Formula	Symmetry	Case	Functional	Remark	Result
Hf4GePN2	P-6m2	-	r²SCAN	-	unit-cell edge length a 3.319 Å; c 12.50 Å
In6AlP7	C2	Ga_In center (site 3 of 3), 1 out of 12	r²SCAN	-	unit-cell edge length a 12.99 Å; cell length b 5.808 Å; c 9.178 Å; average nearest-neighbor distance at the 4-coordinate dopant site 2.395 Å; atomic volume change ΔΩ/Ω0 -1.673 %
Mg3Cd2ZnS6	P3m1	Al substituting for Zn, 1 in 4	r²SCAN	-	unit-cell edge length a 4.042 Å; c 19.71 Å; average nearest-neighbor distance at the 4-coordinate dopant site 2.333 Å; atomic volume change ΔΩ/Ω0 0.786 %
Sc4NS	C2/m	-	r²SCAN	-	unit-cell edge length a 10.97 Å; cell length b 3.381 Å; c 6.047 Å
AgIn3P2Te2	P-4m2	Ge_P center, 12.5% Ge doping	r²SCAN	-	unit-cell edge length a 4.321 Å; c 12.76 Å; average nearest-neighbor distance at the 4-coordinate dopant site 2.596 Å; atomic volume change ΔΩ/Ω0 0.490 %
Cu3Sn	-	(001) film, about 10 Å thick	PBEsol	-	unit-cell edge length a 4.256 Å; cell length b 5.437 Å; average distance from each atom to its closest neighbor 2.562 Å; distance between the outermost atomic planes 8.104 Å
ordered InP0.25As0.25Sb0.5	P3m1	Se_As center, 1 out of 4	r²SCAN	-	unit-cell edge length a 4.461 Å; c 14.57 Å; average nearest-neighbor distance at the 4-coordinate dopant site 2.796 Å; atomic volume change ΔΩ/Ω0 0.988 %
A15 trivanadium silicide	-	Be_Si center, 1 out of 8	r²SCAN	-	unit-cell edge length a 4.674 Å; average nearest-neighbor distance at the 12-coordinate dopant site 2.602 Å; atomic volume change ΔΩ/Ω0 -0.535 %
CaCuIn	P31m	-	r²SCAN	-	unit-cell edge length a 7.413 Å; c 4.160 Å
Ti2HfCN2	P-3m1	P_N center (site 3 of 3), 1 out of 16	r²SCAN	-	unit-cell edge length a 3.124 Å; c 15.21 Å; average nearest-neighbor distance at the 6-coordinate dopant site 2.403 Å; atomic volume change ΔΩ/Ω0 2.346 %
Sc2Au3In	P-3m1	-	r²SCAN	-	unit-cell edge length a 4.760 Å; c 11.82 Å; calculated density 11.39 g cm⁻³; average distance from each atom to its closest neighbor 2.858 Å; minimum interatomic distance 2.803 Å
Mg2Pd3Sn2	R3m	-	r²SCAN	-	unit-cell edge length a 4.514 Å; c 21.90 Å; calculated density 7.801 g cm⁻³; average distance from each atom to its closest neighbor 2.725 Å; minimum interatomic distance 2.700 Å
Ga2Ge2O7	C2/m	In_Ge center, 1 out of 6	r²SCAN	-	unit-cell edge length a 6.543 Å; cell length b 8.054 Å; c 5.183 Å; average nearest-neighbor distance at the 4-coordinate dopant site 2.074 Å; atomic volume change ΔΩ/Ω0 4.412 %
Ti5W3C4	R3m	V substituting for W (site 3 of 3), 1 in 12	r²SCAN	-	unit-cell edge length a 3.030 Å; c 57.82 Å; average nearest-neighbor distance at the 3-coordinate dopant site 2.035 Å; atomic volume change ΔΩ/Ω0 -0.262 %
Ca2Zn3Ga4Sn	C222	In substituting for Zn (8-fold site), 1 in 9	r²SCAN	-	unit-cell edge length a 6.028 Å; cell length b 6.080 Å; c 11.17 Å; average nearest-neighbor distance at the 8-coordinate dopant site 2.959 Å; atomic volume change ΔΩ/Ω0 2.618 %
Tl2ZrBr6	R-3	-	r²SCAN+rVV10	-	unit-cell edge length a 7.476 Å; c 17.76 Å; calculated density 5.677 g cm⁻³; average distance from each atom to its closest neighbor 2.785 Å; mean nearest-neighbour (NN) distance of thallium for a coordination number of 9 3.570 Å
Sc4GeN3	P63/mmc	-	r²SCAN	-	unit-cell edge length a 3.211 Å; c 23.88 Å
Nb4V2Mo3	P-3m1	-	r²SCAN	-	unit-cell edge length a 4.526 Å; c 8.168 Å; calculated density 8.726 g cm⁻³; average distance from each atom to its closest neighbor 2.677 Å; minimum interatomic distance 2.624 Å
δ′-dititanium nitride	-	Rh_Ti center, 1 out of 20	r²SCAN	-	unit-cell edge length a 4.131 Å; c 8.787 Å; average nearest-neighbor distance at the 3-coordinate dopant site 2.124 Å; atomic volume change ΔΩ/Ω0 -0.619 %
ZrS (zirconium monosulfide)	I41md	Ti_Zr center, 1 out of 18	r²SCAN	-	unit-cell edge length a 3.435 Å; c 12.03 Å; average nearest-neighbor distance at the 6-coordinate dopant site 2.585 Å; atomic volume change ΔΩ/Ω0 -0.837 %
CaScCu2Ge2	P-3m1	-	r²SCAN	-	unit-cell edge length a 4.213 Å; c 7.097 Å; calculated density 5.439 g cm⁻³; average distance from each atom to its closest neighbor 2.618 Å; minimum interatomic distance 2.438 Å
CaAgAsO4	Cmcm	Si_As center, 1 out of 4	r²SCAN	-	unit-cell edge length a 5.840 Å; cell length b 9.318 Å; c 6.970 Å; average nearest-neighbor distance at the 4-coordinate dopant site 1.642 Å; atomic volume change ΔΩ/Ω0 -2.278 %
La2Ni2O5	C2/c	N_O center (4-fold site), 1 out of 20	r²SCAN	-	unit-cell edge length a 7.825 Å; cell length b 7.719 Å; c 7.461 Å; average nearest-neighbor distance at the 2-coordinate dopant site 1.877 Å; atomic volume change ΔΩ/Ω0 -0.813 %
BaSbSe2F	P21/c	-	r²SCAN+D3(BJ)	-	unit-cell edge length a 14.32 Å; cell length b 6.214 Å; c 6.179 Å; calculated density 5.269 g cm⁻³; average distance from each atom to its closest neighbor 2.598 Å; cell angle beta (conventional cell) 91.90 deg
BaMgLaRuO6	I-4	Cs_Ba center, 1 out of 4	r²SCAN	not the ground state	unit-cell edge length a 5.621 Å; c 8.067 Å; average nearest-neighbor distance at the 12-coordinate dopant site 2.907 Å; atomic volume change ΔΩ/Ω0 0.639 %
ScZrN2	P4/mmm	Sb substituting for Sc, 1 in 8	r²SCAN	-	unit-cell edge length a 3.234 Å; c 4.558 Å; average nearest-neighbor distance at the 6-coordinate dopant site 2.347 Å; atomic volume change ΔΩ/Ω0 1.915 %
In2NP	P3m1	C_N center (site 2 of 4), 1 out of 12	r²SCAN	-	unit-cell edge length a 3.832 Å; c 25.65 Å; average nearest-neighbor distance at the 4-coordinate dopant site 2.238 Å; atomic volume change ΔΩ/Ω0 0.178 %
5H-CaAlSi	-	Zr_Ca center (site 3 of 3), 1 out of 15	r²SCAN	-	unit-cell edge length a 4.183 Å; c 21.51 Å; average nearest-neighbor distance at the 12-coordinate dopant site 3.112 Å; atomic volume change ΔΩ/Ω0 -2.109 %
Ni4RhAl5	P4/mmm	-	r²SCAN	-	unit-cell edge length a 2.890 Å; c 14.43 Å; calculated density 6.513 g cm⁻³; average distance from each atom to its closest neighbor 2.494 Å; mean nearest-neighbour (NN) distance of rhodium for a coordination number of 14 2.713 Å
AlB2-type magnesium diboride	-	Re_Mg center, 1 out of 24	r²SCAN	-	unit-cell edge length a 3.062 Å; c 3.490 Å; average nearest-neighbor distance at the 12-coordinate dopant site 2.429 Å; atomic volume change ΔΩ/Ω0 -0.964 %
ordered Sn0.5Ge0.5Se2	P-42c	-	HSE06	-	unit-cell edge length a 6.029 Å; c 9.855 Å; calculated density 4.702 g cm⁻³; average distance from each atom to its closest neighbor 2.398 Å; minimum interatomic distance 2.366 Å
Ti2Mo3Si4	P21/c	In_Si center (next to 4 Mo, 1 Si and 4 Ti), 1 out of 16	r²SCAN	-	unit-cell edge length a 6.631 Å; cell length b 6.657 Å; c 6.458 Å; average nearest-neighbor distance at the 9-coordinate dopant site 2.770 Å; atomic volume change ΔΩ/Ω0 1.867 %